DFT results

According to PW6B95-D3(BJ)//ωB97X-D3(BJ), the reactant complex of the gas-phase reaction CH3C(O)OH + SiH(OSiH3)3 → H2 + Si(OSiH3)3(OC(O)(CH3)) (singlet; second reactant: a molecular model of a hydride; surface modeled: silica) (remark: not checked against measurements) has a ΔH(298 K) relative to separated reactants of -28.0 kJ mol⁻¹.

According to PBE0-D3(BJ)//ωB97X-D3(BJ), the encounter complex in the gas-phase protolytic reaction of Al(CH3)3 with CH3OH yielding Al(CH3O)(CH3)2 and CH4 (multiplicity = 1) (remark: not checked against measurements) has a ΔH(298 K) relative to separated reactants of -75.8 kJ mol⁻¹.

At the PW6B95-D3(BJ)//ωB97X-D3(BJ) level, the reactant complex of the gas-phase oxidative addition Ir(MeCp) + SiH2Cl2 → IrH(SiHCl2)(MeCp) (triplet) (remark: not checked against measurements; strong spin-orbit coupling is left out) shows a ΔH(298 K) relative to separated reactants of -115.4 kJ mol⁻¹.

According to r²SCAN-D4//ωB97X-D3(BJ), the reactant complex of the gas-phase protolysis Rh(acac)(cod) + HCOOH → Rh(HCOO)(cod) + Hacac (singlet; Hacac: acetylacetone (enol), acac: acetylacetonate, cod: 1,5-cyclooctadiene) (remark: not checked against measurements) has a ΔH(298 K) relative to separated reactants of -40.8 kJ mol⁻¹.

At the PW6B95-D3(BJ)//ωB97X-D3(BJ) level, the product-side complex on the gas-phase ligand-exchange pathway from TaF5 + Al(C2H5)3 to Ta(C2H5)F4 + Al(C2H5)2F (multiplicity = 1) (remark: not checked against measurements) shows a ΔH(298 K) relative to separated reactants of -178.8 kJ mol⁻¹.

According to PW6B95-D3(BJ)//ωB97X-D3(BJ), the reactant complex of the gas-phase ligand exchange AlCl3 + Al(CH3)3 → Al(CH3)Cl2 + Al(CH3)2Cl (singlet) (remark: not checked against measurements) has a ΔH(298 K) relative to separated reactants of -53.5 kJ mol⁻¹.

According to r²SCAN-D4//ωB97X-D3(BJ), the reactant complex of the gas-phase reaction WCl5 + Si(OH)(OSiH3)3 → W(OH)Cl4 + SiCl(OSiH3)3 (doublet; second reactant: a molecular model of a lone silanol; surface modeled: silica) (remark: not checked against measurements; strong spin-orbit coupling is left out) has a ΔH(298 K) relative to separated reactants of -79.0 kJ mol⁻¹.

According to PW6B95-D3(BJ)//ωB97X-D3(BJ), the reactant complex (RC) for the ligand-exchange reaction IrF6 + Si2H6 → IrHF5 + SiH3SiH2F in the gas phase (quartet state) (remark: not checked against measurements; strong spin-orbit coupling is left out) has a ΔH(298 K) relative to separated reactants of -74.0 kJ mol⁻¹.

According to ωB97M-V//ωB97X-D3(BJ), the reactant complex of the gas-phase oxidative addition RhCl(PF3)2 + NH3 → RhH(NH2)Cl(PF3)2 (singlet) (remark: not checked against measurements) has a ΔH(298 K) relative to separated reactants of -150.5 kJ mol⁻¹.

At the ωB97M-V//ωB97X-D3(BJ) level, the product-side complex on the gas-phase ligand-exchange pathway from ZnCl2 + AlI3 to ZnClI + AlClI2 (multiplicity = 1) (remark: not checked against measurements) shows a ΔH(298 K) relative to separated reactants of -155.0 kJ mol⁻¹.

According to PBE0-D3(BJ)//ωB97X-D3(BJ), the reactant complex of the gas-phase reaction MoOF4 + HOSiH2OSiH2OH → Mo(OSiH2OSiH2OH)(OH)F4 (singlet; second reactant: a molecular model of a pair of neighbouring silanols; surface modeled: silica) (remark: not checked against measurements) has a ΔH(298 K) relative to separated reactants of -72.1 kJ mol⁻¹.

According to PBE0-D3(BJ)//ωB97X-D3(BJ), an intermediate formed when TaF5 undergoes gas-phase ligand exchange with BH3 to yield TaHF4 and BH2F (spin multiplicity 1, containing both the breaking and the forming bonds) (remark: not checked against measurements) has a ΔH(298 K) relative to separated reactants of -61.5 kJ mol⁻¹.

According to PBE0-D3(BJ)//ωB97X-D3(BJ), the product complex of the gas-phase ligand exchange Ir(acac)(CO)2 + SiCl4 → IrCl(CO)2 + SiCl3OC(CH3)(CHC(CH3)(O)) (singlet; acac: acetylacetonate) (remark: not checked against measurements) has a ΔH(298 K) relative to separated reactants of -15.7 kJ mol⁻¹.

At the r²SCAN-D4//ωB97X-D3(BJ) level, the reactant complex (RC) for the ligand-exchange reaction TiF4 + Al(C2H5)3 → Ti(C2H5)F3 + Al(C2H5)2F in the gas phase (multiplicity = 1) (remark: not checked against measurements) shows a ΔH(298 K) relative to separated reactants of -27.6 kJ mol⁻¹.

At the ωB97M-V//ωB97X-D3(BJ) level, the product-side complex on the gas-phase ligand-exchange pathway from TiF4 + AlH3 to TiHF3 + AlH2F (multiplicity = 1) (remark: not checked against measurements) shows a ΔH(298 K) relative to separated reactants of -112.1 kJ mol⁻¹.

At the PBE0-D3(BJ)//ωB97X-D3(BJ) level, the product complex of the gas-phase protolysis Rh(Me-amd)(CO)2 + HCl → RhCl(CO)2 + HMe-amd (singlet; HMe-amd: N,N'-dimethylacetamidine, Me-amd: N,N'-dimethylacetamidinate) (remark: not checked against measurements) shows a ΔH(298 K) relative to separated reactants of -135.1 kJ mol⁻¹.

At the PBE0-D3(BJ)//ωB97X-D3(BJ) level, the product complex of the gas-phase reaction HfCpCl3 + SiH(OSiH3)3 → HfHCl3 + Si(OSiH3)3(cyclo[CHCHCHCHCH]) (singlet; second reactant: a molecular model of a hydride; surface modeled: silica) (remark: not checked against measurements) shows a ΔH(298 K) relative to separated reactants of 93.5 kJ mol⁻¹.

According to r²SCAN-D4//ωB97X-D3(BJ), the pre-abstraction complex for HfI4 + SiH3 → HfI3 + SiH3I (gas phase) (S = 1/2) (remark: not checked against measurements; strong spin-orbit coupling is left out) has a ΔH(298 K) relative to separated reactants of -34.1 kJ mol⁻¹.

At the PW6B95-D3(BJ)//ωB97X-D3(BJ) level, the reactant complex of the gas-phase protolysis GeCl4 + N2H4 → GeCl3NHNH2 + HCl (singlet) (remark: not checked against measurements) shows a ΔH(298 K) relative to separated reactants of -34.4 kJ mol⁻¹.

According to r²SCAN-D4//ωB97X-D3(BJ), the reactant complex of the gas-phase reaction Si(CH3)3(N(CH3)2) + Si(OH)(NH2)3 → Si(CH3)3(OSi(NH2)3) + HN(CH3)2 (singlet; second reactant: a molecular model of a silanol on nitride; surface modeled: silicon nitride) (remark: not checked against measurements) has a ΔH(298 K) relative to separated reactants of -39.6 kJ mol⁻¹.

According to r²SCAN-D4//ωB97X-D3(BJ), an intermediate formed when ScCl3 undergoes gas-phase ligand exchange with AlI3 to yield ScCl2I and AlClI2 (spin multiplicity 1, containing both the breaking and the forming bonds) (remark: not checked against measurements) has a ΔH(298 K) relative to separated reactants of -146.4 kJ mol⁻¹.

At the ωB97M-V//ωB97X-D3(BJ) level, the reactant complex of the gas-phase silylation InCl3 + SiHCl3 → In(SiCl3)Cl2 + HCl (singlet) (remark: not checked against measurements) shows a ΔH(298 K) relative to separated reactants of -31.5 kJ mol⁻¹.

At the ωB97M-V//ωB97X-D3(BJ) level, the reactant complex of the gas-phase protolysis WCl5 + N2H4 → W(NH2NH)Cl4 + HCl (doublet) (remark: not checked against measurements; strong spin-orbit coupling is left out) shows a ΔH(298 K) relative to separated reactants of -128.3 kJ mol⁻¹.

According to PBE0-D3(BJ)//ωB97X-D3(BJ), the Al(CH3)2Cl···H pre-reaction complex for gas-phase abstraction leading to Al(CH3)2 + HCl (S = 1/2) (remark: not checked against measurements) has a ΔH(298 K) relative to separated reactants of -33.9 kJ mol⁻¹.